Calculated properties

Formula	Space group	Functional	Remark	Energy of mixing ΔE_mix (reference states: Zr3Pt2NiAl3 and Zr3Pd2NiAl3, both in space group P-62m) [meV atom⁻¹]
Al3 Ni1 Pd1 Pt1 Zr3	P-6	DFT-PBEsol	doubtful: the cell and its end members may not have kept one structure	-1.153